Compound; Symmetry; Method; Static dielectric constant; measured
tetragonal ordered Hg₀.₂₅Zn₀.₇₅Te; I4̄2m, no. 121; r²SCAN+rVV10; 12.5; -
monoclinic CaBiTaO₅; P2₁, no. 4; r²SCANh; 25.7; -
rhombohedral K₃B₆O₁₀Cl; R3m, no. 160; r²SCANh; 5.4; -
orthorhombic BaGe₂O₅; Cmce, no. 64; HSE06 hybrid DFT; 14.3; -
trigonal Mg₂HgF₆; P3̄1m, no. 162; r2SCAN meta-GGA; 7.1; -
orthorhombic ZrMo₂O₈; -; r²SCANh; 11.5; -
Sr4Ta2O9; P-3c1; r²SCANh; 13.1; Sr4Ta2O9 (phase not stated): static permittivity 38 (ceramic, at microwave frequency)
orthorhombic CaSc₂O₄; Pnma, no. 62; r2SCAN meta-GGA; 20.1; -
monoclinic CaLaCrTiO₆; Pc, no. 7; r²SCAN, with HSE06's ε∞; 28.8; -
monoclinic Tb₂MgTiO₆; P2₁/c, no. 14; r²SCANh; 22.3; -
orthorhombic Rb₂Te₂; Pbam, no. 55; HSEsol; 8.8; -
monoclinic CaTiF₅; C2/c, no. 15; r²SCAN+U, with HSE06's ε∞; 6.6; -
orthorhombic Lu₂Mo₃O₁₂; Pbcn, no. 60; HSE06 hybrid DFT; 6.9; -
ordered chalcopyrite ZnSnP₂; -; HSEsol; 11.8; static permittivity 10 (chalcopyrite, 300 K)
monoclinic PbY₂Si₂Se₈; Cc, no. 9; r²SCAN+rVV10; 17.3; -
monoclinic BaPbAl₄O₈; Pm, no. 6; HSE06 hybrid DFT; 10.9; -
monoclinic Dy₂Ge₂O₇; C2/m, no. 12; HSE06 hybrid DFT; 11.0; -
orthorhombic MgSnN₂; -; r2SCAN meta-GGA; 9.6; -
monoclinic NbVO₄; P2₁/c, no. 14; r²SCAN+U, with HSE06's ε∞; 53.9; -
monoclinic CuAlTeS; Cc, no. 9; r²SCANh; 8.9; -
K2HfSi3O9; P63/m; HSE06 hybrid DFT; 9.2; -
cubic Mg₃FeO₄; Pm3̄m, no. 221; r²SCAN+U, with HSE06's ε∞; 11.2; -
post-perovskite Fe2O3; Cmcm; r²SCAN+U, with HSE06's ε∞; 40.7; Fe2O3 (hematite, R-3c): static permittivity 25 (mineral)
tetragonal Tb₂Ti₂O₅S₂; I4/mmm, no. 139; HSE06 hybrid DFT; 34.3; -